Fe₆LiGe₄ (0001) surface in R-3m, 19.1 Å slab by DFT-LDA -> density of states within about 0.2 eV of the Fermi level 0.783 states/eV per atom, spin polarisation near the Fermi level -62.98 %, largest spin moment on one atom 1.815 μB
zinc-blende AlAs in F-43m, (110) surface, 18.1 Å film by HSE06 hybrid DFT -> ionization potential 5.81 eV [expt.: AlAs (F-43m): ionisation energy = 6 eV]
potarite (HgPd) by r2SCAN meta-GGA -> lattice constant a 3.056 Å, lattice constant c 3.782 Å [expt.: a = 3.02, c = 3.706 Å (potarite, tetragonal)]
ordered Al₀.₇₅In₀.₂₅As in P-43m by GGA-PBE -> formation energy -0.41 eV/atom
FeB-type HfSi (001) surface, 15.6 Å slab by r2SCAN meta-GGA -> density of states within about 0.2 eV of the Fermi level 0.509 states/eV per atom
Nb₂Zr₃HfC₃N₃ in Pm by GGA-PBE -> formation energy -1.28 eV/atom
ordered Sn₀.₁₂₅Si₀.₈₇₅ in P-43m by BLYP -> volume 23.1 Å³/atom
Bi₃Se₄ in R-3m, ultrathin sheet, layer count 2 by PBE+D3(BJ) -> work function 4.57 eV